DFT (PBEsol) gives Mn at the (11-23)[1-100] symmetric tilt grain boundary in hcp Ru (one solute atom per 0.83 nm²) (remark: only its sign in r2SCAN was checked against measurements) a Rice-Wang change in work of separation per solute atom, solute at its most stable site on either fracture surface (negative if embrittling) of -0.37 eV.
DFT (r2SCAN) gives grain-boundary Sn in bcc Mo, S3 (111)[1-10] symmetric tilt boundary (solute concentration at the boundary of 1 atom/0.69 nm²) (remark: only its sign was checked against measurements) an effect of solute on work of separation, per solute atom, Rice-Wang (positive = cohesion-enhancing, negative = embrittling), without solute rearrangement to other surface sites of -1.31 eV and a change in work of separation per area, solute retained at the site exposed by cleavage of -0.31 J/m2.